Crystal & Case & Theory & Vibrational wavenumber in the harmonic approximation using a cell with 64 sites and a single k point [cm⁻¹] \\
\hline
ZB GaAs & N interstitial, charge 0, C2v symmetry, local vibrational mode: the 2nd highest of 3 & RPBE at r²SCAN's lattice & 648 \\